Simulation summary

GGA-PBEsol gives a single Cu adatom on the Cu_0.75Al_0.25 surface alloy on Cu(111) (alloyed in the top layer only) (remark: the same calculation in r2SCAN+rVV10 missed its lab check on metal adatoms; the added element's arrangement is assumed) an adsorption energy relative to the free atom (negative = bound) of -3.153 eV.

RPBE predicts that an isolated Mn adatom on H-covered Ru(0001) (1 ML H, fcc sites) (remark: the same calculation in r2SCAN+rVV10 missed its lab check on metal adatoms) has an adsorption energy relative to the free atom (negative = bound) of -2.037 eV.